DFT results

Within DFT-PBEsol, the monoclinic As2Pd8Pt(110) surface in C2/m (7.7 Å film) is found to have an electron work function of 4.72 eV. Within DFT-PBEsol, the tetragonal SSiY2(001) surface in I41/amd (11.3 Å film) is found to have an electron work function of 3.85 eV. Within DFT (LDA), the (100) surface of TaPt2Pd in Pmmn (13.6 Å film) is found to have an electron work function of 5.35 eV. Within MS-PBEl, the (100) surface of In2AsSb in C2/m (13.5 Å film) is found to have an electron work function of 4.01 eV.